Al3 Ga1 In1 P5 (No. 160); DFT (PBEsol); elastic stiffness constant C13: 44.11 GPa; elastic stiffness constant C33: 160.6 GPa; elastic stiffness constant C44: 38.24 GPa; ν_VRH: 0.274; Vickers hardness predicted by an empirical model: 6.567 GPa; polycrystalline longitudinal sound velocity: 6.531 km s⁻¹
Ba1 Na1 P1 (No. 129); DFT (PBEsol); elastic stiffness constant C13: 24.41 GPa; elastic stiffness constant C33: 51.93 GPa; elastic stiffness constant C44: 17.22 GPa; ν_VRH: 0.262; polycrystalline longitudinal sound velocity: 4.015 km s⁻¹; polycrystalline shear wave velocity: 2.282 km s⁻¹
Au1 In1 Pd2 (No. 123); DFT (PBEsol); elastic stiffness constant C13: 144.9 GPa; elastic stiffness constant C33: 221.9 GPa; elastic stiffness constant C44: 86.60 GPa; ν_VRH: 0.333; polycrystalline longitudinal sound velocity: 4.335 km s⁻¹; polycrystalline shear wave velocity: 2.167 km s⁻¹
Be1 Cd1 Mg2 S4 (No. 160); DFT (PBEsol); elastic stiffness constant C13: 44.45 GPa; elastic stiffness constant C33: 127.3 GPa; elastic stiffness constant C44: 15.29 GPa; ν_VRH: 0.361; polycrystalline longitudinal sound velocity: 5.494 km s⁻¹; polycrystalline shear wave velocity: 2.559 km s⁻¹
In3Ga2Al2P7 (R3m); DFT (PBEsol); elastic stiffness constant C13: 41.68 GPa; elastic stiffness constant C33: 150.4 GPa; elastic stiffness constant C44: 35.38 GPa; ν_VRH: 0.276; Vickers hardness predicted by an empirical model: 6.051 GPa; polycrystalline longitudinal sound velocity: 5.693 km s⁻¹
Ga1 Li1 Mg2 S4 (No. 121); DFT (PBEsol); elastic stiffness constant C13: 45.69 GPa; elastic stiffness constant C33: 64.94 GPa; elastic stiffness constant C44: 29.81 GPa; ν_VRH: 0.333; polycrystalline longitudinal sound velocity: 5.567 km s⁻¹; polycrystalline shear wave velocity: 2.784 km s⁻¹
Cu2 Nb1 Ru1 (No. 123); DFT (PBEsol); elastic stiffness constant C13: 172.1 GPa; elastic stiffness constant C33: 255.1 GPa; elastic stiffness constant C44: 111.4 GPa; free-carrier plasma energy averaged over all directions: 4.904 eV; bare in-plane plasma frequency ωp,ab: 5.418 eV; ωp ∥ c: 3.666 eV
Ba2 Hf1 Se4 (No. 139); PBEsol+D3(BJ); elastic stiffness constant C13: 27.95 GPa; elastic stiffness constant C33: 115.0 GPa; elastic stiffness constant C44: 16.35 GPa; ν_VRH: 0.299; polycrystalline longitudinal sound velocity: 3.873 km s⁻¹; polycrystalline shear wave velocity: 2.074 km s⁻¹
Ca1 Ru1 Si2 (No. 123); DFT (PBEsol); elastic stiffness constant C13: 91.04 GPa; elastic stiffness constant C33: 188.8 GPa; elastic stiffness constant C44: 69.16 GPa; free-carrier plasma energy averaged over all directions: 3.856 eV; bare in-plane plasma frequency ωp,ab: 3.833 eV; ωp ∥ c: 3.901 eV
Cu1 Ni2 Ru1 (No. 187); DFT (PBEsol); elastic stiffness constant C13: 152.1 GPa; elastic stiffness constant C33: 377.9 GPa; elastic stiffness constant C44: 76.86 GPa; ν_VRH: 0.324; polycrystalline longitudinal sound velocity: 5.916 km s⁻¹; polycrystalline shear wave velocity: 3.019 km s⁻¹
GaAl4As2P3 (I-4m2); DFT (r2SCAN); elastic stiffness constant C13: 61.65 GPa; elastic stiffness constant C33: 128.7 GPa; elastic stiffness constant C44: 64.71 GPa; ν_VRH: 0.252; Vickers hardness predicted by an empirical model: 7.602 GPa; polycrystalline longitudinal sound velocity: 6.819 km s⁻¹
Mg1 Rh2 Si1 (No. 123); DFT (PBEsol); elastic stiffness constant C13: 132.4 GPa; elastic stiffness constant C33: 150.0 GPa; elastic stiffness constant C44: 85.24 GPa; free-carrier plasma energy averaged over all directions: 4.952 eV; bare in-plane plasma frequency ωp,ab: 4.700 eV; ωp ∥ c: 5.422 eV
C2 Si1 W1 (No. 160); DFT (PBEsol); elastic stiffness constant C13: 126.2 GPa; elastic stiffness constant C33: 461.0 GPa; elastic stiffness constant C44: 80.18 GPa; free-carrier plasma energy averaged over all directions: 3.593 eV; bare in-plane plasma frequency ωp,ab: 3.876 eV; ωp ∥ c: 2.946 eV
Cu3 Ti4 W1 (No. 123); DFT (r2SCAN); elastic stiffness constant C13: 117.2 GPa; elastic stiffness constant C33: 186.9 GPa; elastic stiffness constant C44: 65.21 GPa; maximum local spin moment: 0.806 Bohr magnetons; ν_VRH: 0.336; polycrystalline longitudinal sound velocity: 5.269 km s⁻¹
Ir1 Ru1 (No. 123); DFT (PBEsol); elastic stiffness constant C13: 243.7 GPa; elastic stiffness constant C33: 615.7 GPa; elastic stiffness constant C44: 293.8 GPa; ν_VRH: 0.228; polycrystalline longitudinal sound velocity: 6.261 km s⁻¹; polycrystalline shear wave velocity: 3.716 km s⁻¹
Ag1 S2 Sc1 (No. 113); DFT (PBEsol); elastic stiffness constant C13: 63.69 GPa; elastic stiffness constant C33: 109.0 GPa; elastic stiffness constant C44: 43.38 GPa; ν_VRH: 0.299; polycrystalline longitudinal sound velocity: 5.172 km s⁻¹; polycrystalline shear wave velocity: 2.771 km s⁻¹